Simulation summary

1. a-InZnO (In:Zn = 2:1), In atom (bonded to 5 O and 1 H; to 6 O without the defect; 1.94 Å from the defect) at an O vacancy holding two H (charge +2; as one H on metal and a hydroxyl; the missing O was bonded to 4 In; nearest metals In at 1.9 Å, In at 2.0 Å, In at 2.4 Å, In at 2.6 Å and In at 3.3 Å): r2SCAN (remark: such values missed their lab check, which had only other elements; a learned potential made the glass; includes a lasting rearrangement of the glass) ¹¹⁵In C_Q -212 MHz, quadrupolar asymmetry 0.63